DFT results

[DFT (r2SCAN)] Be₉BO₉N (Cm): shear modulus = 179 GPa, Young's modulus = 429 GPa
[r2SCAN+rVV10] zinc-blende BP (F-43m): shear modulus = 174 GPa, Young's modulus = 390 GPa [experiment: shear modulus = 136 GPa, Young's modulus = 324 GPa]
[DFT (r2SCAN)] SiB₂CS₂ (P3m1): shear modulus = 44 GPa, Young's modulus = 105 GPa
[DFT (r2SCAN)] Ti₃Nb₂Mn₇ (P3̄m1): shear modulus = 81 GPa, Young's modulus = 187 GPa
[DFT (r2SCAN)] CdPo (F-43m): shear modulus = 11 GPa, Young's modulus = 31 GPa
[r2SCAN+rVV10] K₂C₂N₈·2H₂O (P2₁/c): shear modulus = 11 GPa, Young's modulus = 30 GPa
[DFT (r2SCAN)] MnNi2 (I4/mmm): shear modulus = 83 GPa, Young's modulus = 215 GPa
[DFT (r2SCAN)] Sr₄Be₃Si₂₀ (Pm3̄n): shear modulus = 53 GPa, Young's modulus = 130 GPa
[r2SCAN+U] NiB₂O₄ (C2/c): shear modulus = 124.9 GPa, Young's modulus = 313 GPa
[r2SCAN+U] Fe₃GaO₆ (Ima2): shear modulus = 72 GPa, Young's modulus = 189 GPa
[r2SCAN+U] MnFeZr₂O₅N (P31m): shear modulus = 70 GPa, Young's modulus = 187 GPa
[DFT (r2SCAN)] MoCoP2 (P63/mmc): shear modulus = 130 GPa, Young's modulus = 325 GPa
[r2SCAN+U] NiSiBO₄ (I4̄): shear modulus = 72 GPa, Young's modulus = 183 GPa
[DFT (r2SCAN)] LaNiSb (F4̄3m): shear modulus = 37 GPa, Young's modulus = 96 GPa
[r2SCAN+rVV10] Be₂Sn₂As₃P (C2): shear modulus = 49 GPa, Young's modulus = 120 GPa
[DFT (r2SCAN)] MnZrN₂ (P3m1): shear modulus = 78 GPa, Young's modulus = 203 GPa